DFT results

ωB97M-V//ωB97X-D3(BJ) predicts that the gas-phase dissociative ionization e⁻ + HfMeCl3 → HfCl3⁺ + CH3 + 2 e⁻ (remark: not checked against measurements) has a thermochemical threshold energy at 0 K of 11.19 eV.
r²SCAN+rVV10 predicts that RuO4 adsorbed on a full inhibitor layer of 3-hexyne (bound by hexyne → C6H9* + ½ H2; 2.7 per nm²), less one molecule per cell, on clean Cu(111) surface (1.48 nm² surface unit cell) (remark: not checked against measurements) has a molecular adsorption energy (negative if bound) of -3.48 eV.
r²SCAN+rVV10//rev-vdW-DF2 predicts that the surface reaction AlCl(ads) + H(ads) → Al(ads) + HCl(ads) on Al/Ir-terminated IrAl(110) (remark: the same calculation in rev-vdW-DF2 missed its lab check; the top lies below the separated reactants or products) has an activation barrier from the separately adsorbed reactants of 2.66 eV.
r²SCAN gives an O atom (bonded to 1 In, 2 Ga and 1 Zn; 2.63 Å from the defect) at an O vacancy (charge 0; the missing O was bonded to 1 In and 2 Ga; nearest metals Ga at 1.6 Å, Ga at 1.7 Å, In at 2.0 Å, Ga at 3.0 Å and Ga at 3.3 Å) in amorphous In-Ga-Zn oxide (In:Ga:Zn = 1:4:1) (remark: not checked against measurements; a learned potential made the glass; with the core hole its sign may differ) an initial-state O 1s binding-energy shift (relative to its element's mean in the defect-free film) of 0.50 eV and an initial-state O 1s binding-energy shift (relative to the same atom without the defect) of 0.16 eV.
rev-vdW-DF2//r²SCAN+rVV10 predicts that the etch step (*Si)2(*SiH)SiH + HF(g) + H2O(g) → (*Si)2(*SiH)SiF + H2(g) + H2O(g) (HF replacing H, with H2O as the proton's relay) on Si(100)-(2×1) passivated with one H per dimer atom (two per dimer) (surface unit cell of 1.18 nm²) (remark: not checked against measurements) has a co-adsorption energy of both molecules before reaction (negative if bound) of -0.66 eV, a reaction energy (from the separated reactants to the separated products) of -0.98 eV, a reaction energy (from the separated reactants to the adsorbed products, before desorption) of -1.34 eV and a desorption energy of both gaseous products of 0.36 eV.
r²SCAN gives V (Im-3m) (r2SCAN structure) a product ρλ of resistivity and mean free path (constant mean free path) of 3.53 ×10⁻¹⁶ Ω m².
rev-vdW-DF2 predicts that the reaction Ni(iPr-amd)* + H* → Ni* + HiPr-amd* on Ni-terminated δ-Ni2Si(100) (axes b < a < c) (HiPr-amd: N,N'-diisopropylacetamidine, iPr-amd: N,N'-diisopropylacetamidinate) (remark: this method puts whole depositions too far uphill) has a reaction energy (each species adsorbed separately) of 0.03 eV.
ωB97M-V//ωB97X-D3(BJ) gives gaseous Cu(NHMe) (name: (methylamido)copper) (remark: not checked against measurements) a vertical ionization energy of 7.53 eV, an adiabatic ionization energy of 7.13 eV, a vertical electron affinity of 0.60 eV, an adiabatic electron affinity of 0.66 eV and an anion vertical detachment energy of 0.71 eV.
ωB97X-D3(BJ) predicts that gaseous GeF4(py)⁻ (doublet, anion of: tetrafluoro(pyridine)germanium) has a Hirshfeld spin population on the pyridine ligand of 0.97.
r²SCAN+rVV10//rev-vdW-DF2 gives RuCl2(CO)3(a) → RuCl(CO)3(a) + Cl(a) on the Ru(0001) facet (remark: this method puts whole depositions too far uphill) a reaction energy (each species adsorbed separately) of -1.03 eV.
HSE predicts that Sn on the Al site in ordered Ga0.125Al0.875N (Cm) (ordered alloy, 4b site with 4 N nearest neighbors at an average distance of 1.89 Å, chemical potentials set to those of the pure elements) (remark: not checked against measurements) has a formation energy with Fermi level in mid gap of 4.14 eV, a most stable charge with Fermi level in mid gap of 1 e, a formation energy with Fermi level at valence band top (charge +1) of 1.52 eV and a formation energy with Fermi level at valence band top (charge -1) of 10.37 eV.
HSE predicts that In on the Sn site in tetragonal rutile tin dioxide (net charge -1 e) has an on-site force constant of In (softest direction) of 13.2 eV/Å², an on-site force constant of In (intermediate direction) of 18.5 eV/Å² and an on-site force constant of In (stiffest direction) of 25.2 eV/Å².
optB88-vdW//r²SCAN+rVV10 predicts that the reaction HfCp(NMe2)3 → C11H22HfN3* + H* (by C-H scission; HfCp(NMe2)3 = (cyclopentadienyl)tris(dimethylamido)hafnium) at a full inhibitor layer of bis(dimethylamino)dimethylsilane (bound by SiMe2(NMe2)2 → SiC4H12N* + C2H6N*; 1.3 per nm²), less one molecule per cell, on clean W(110) surface (1.48 nm² surface unit cell) (remark: not checked against measurements; an unconfirmed saddle) has a transition-state energy (relative to the separated reactants) of -1.29 eV, an activation barrier (from the adsorbed state) of 0.50 eV and a shift of the transition-state energy by the inhibitor (inhibited less uninhibited surface, each at its best site) of 1.23 eV.
one-shot HSE06 on r²SCAN+rVV10 orbitals and geometries predicts that a vacuum-separated Hf0.5Zr0.5O2 (111) slab containing 2 cation planes and constructed from the non-centrosymmetric orthorhombic structure (space group Pca2_1) (polarization along the c axis, alternating Hf/Zr layers, coverage of 4 H2O per 45 Å² on each surface) (remark: not checked against measurements; some molecules are loosely bound and turn easily; sensitive to the arrangement of H; the k-mesh can miss a band edge) has an ionisation energy (polarization's positive face) of 6.51 eV, an ionisation energy (polarization's negative face) of 6.81 eV, an electron affinity (polarization's positive face) of 0.73 eV, an electron affinity (polarization's negative face) of 1.03 eV and a computed band gap (counting any surface states) of 5.78 eV.
LAK on r²SCAN geometries predicts that an O atom (neighbours Ga at 1.90 Å (which has 4 O), In at 2.13 Å (4 O), Ga at 2.19 Å (5 O), In at 2.37 Å (6 O); 2.39 Å from the defect) at interstitial H (charge 0; as H on metal; nearest metals In at 2.3 Å, Ga at 2.3 Å, In at 2.4 Å, Ga at 2.4 Å and Ga at 2.9 Å) in amorphous oxide with a metal composition of In:Ga:Zn = 2:2:1 (remark: a learned potential made the glass; this form is never the stable one in HSE06) has an isotropic ¹⁷O hyperfine coupling of -24.8 MHz, a principal ¹⁷O hyperfine value (smallest in size) of -10.9 MHz, a principal ¹⁷O hyperfine value (middle in size) of -11.4 MHz and a principal ¹⁷O hyperfine value (largest in size) of -52.1 MHz.
G0W0 from r²SCAN + r²SCAN relaxation energies predicts that interstitial C in YAl3N4 (Cm) (an ordered alloy) (remark: a lower state may be missing; the host's gap may be too narrow; not converged with the cell's size; not checked against measurements) has a transition level above valence band (+2/+1) of 1.98 eV and a transition level above valence band (-1/-2) of 3.15 eV.
binary-encounter-Bethe (BEB) theory on Hartree-Fock orbitals with an ωB97M-V threshold gives gaseous SiF3(OCH2CF3) (name: trifluoro(2,2,2-trifluoroethoxy)silane) (remark: not checked against measurements) a total electron-impact ionization cross section at 200 eV of 11.0 Å², a total electron-impact ionization cross section at 500 eV of 7.33 Å² and a total electron-impact ionization cross section at 1000 eV of 4.69 Å².
r²SCAN on HSE06 geometries predicts that N on Ga's site in wurtzite GaN (P63mc) (charge +3, spin 1/2, about Cs symmetry, nucleus: Ga with 4 N at 1.92 to 1.95 Å, 1.92 Å from the atom with the most spin, mean of 2 alike) (remark: the isotropic part lacks core polarization; in a test radical the isotropic part was over 25% off the all-electron value) has an isotropic ⁶⁹Ga hyperfine coupling a of -115 MHz and an axial ⁶⁹Ga hyperfine coupling b (A∥ = a + 2b) of -0.84 MHz.
PBE0-D3(BJ) on r²SCAN+rVV10 geometries predicts that one HCl molecule in SiO2 in the amorphous state (remark: not checked against measurements; a learned potential made the glass) has a solution energy at the lowest site (from the free gas, negative if bound, median over 5 cells) of -0.41 eV.
PW6B95-D3(BJ)//ωB97X-D3(BJ) gives the product complex of the gas-phase ligand exchange RhCl(CO)2 + AlH3 → RhH(CO)2 + AlH2Cl (singlet) (remark: not checked against measurements) an enthalpy at 298 K relative to the separated reactants of -280.2 kJ/mol.
HISS predicts that oxygen interstitial (O_i) in amorphous In-Zn oxide with In:Zn = 5:1 (at a site where it rests at charge 0 as a peroxide ion, with O bonded to In at 2.24 Å, In at 2.26 Å, In at 2.48 Å, and O bonded to Zn at 1.99 Å, In at 2.16 Å, In at 2.47 Å) (remark: a learned potential made the glass; not checked against measurements, and a related check on crystals missed; a single hole may be bound too weakly; one site in one model; a lower form of another sort isn't counted) has an effective correlation energy U of -1.48 eV.
ωB97M-V/SMD//B3LYP-D4 gives the aqueous cleavage of the Si-Ge bond of Si(OSiH3)2(GeH3)-GeH3 (a cluster model of SiGe under its native oxide) by HF (plus 3 explicit H2O, etchant conc. 1 M, proceeding associatively) (remark: this method missed its lab check) an electronic energy of the reactant complex relative to the separated reactants of -28.0 kJ/mol, an electronic energy of the first transition state relative to the separated reactants (Si-F forms and 2 H transfers) of -9.4 kJ/mol, an electronic energy of the first intermediate relative to the separated reactants (adduct) of -20.4 kJ/mol, an electronic energy of the second transition state relative to the separated reactants (Si-Ge breaks) of 1.8 kJ/mol, an electronic energy of the second intermediate relative to the separated reactants (with the bond broken and a new group on the center) of -21.9 kJ/mol and an electronic energy of the third transition state relative to the separated reactants (H transfer) of -20.3 kJ/mol.
PBE0-D3(BJ)/SMD//B3LYP-D4 with 12 explicit outer waters predicts that NH3 binding to [Ni(NH3)5(H2O)]²⁺ in water (giving [Ni(NH3)6]²⁺ + H2O) (remark: the same calculation in ωB97M-V/SMD missed its lab check; the method's mean absolute error on like measurements is 2.2 log units) has a log10 of the binding constant at 25 °C of -0.7.
r²SCAN with semicore states gives a Ga atom (bonded to 4 O at 1.81 to 1.88 Å) in underdense amorphous InGaZnO4 of density 5.24 g/cm³ (melt-quench model no. 8, without defects) (remark: such values missed their lab check; a learned potential made the glass) a quadrupole coupling C_Q of ⁷¹Ga of 17.7 MHz.